Calculated properties

- Ru2Al3 (I4/mmm, No. 139), Ti dissolved, rich limits set by the pure elements or spontaneous vacancies, ignoring other compounds: optB86b-vdW on r2SCAN geometries (remark: the same calculation in r2SCAN missed its lab check; this route is in doubt) equilibrium activation energy of diffusion by Ru vacancies, from its most stable site (Ru-rich) 7.85 eV, equilibrium activation energy of diffusion by Al vacancies, from its most stable site (Ru-rich) 2.78 eV, equilibrium activation energy of diffusion by Ru vacancies, from its most stable site (Al-rich) 3.67 eV, equilibrium activation energy of diffusion by Al vacancies, from its most stable site (Al-rich) 4.18 eV
- RuTi (Pm-3m, No. 221), Zr dissolved, rich limits set by the pure elements or spontaneous vacancies, ignoring other compounds: RPBE on r2SCAN geometries (remark: the same calculation in r2SCAN missed its lab check; may not be converged with the cell's size; this route is in doubt) equilibrium activation energy of diffusion by Ru vacancies, from its most stable site (Ru-rich) 9.79 eV, equilibrium activation energy of diffusion by Ru vacancies, from its most stable site (Ti-rich) 5.35 eV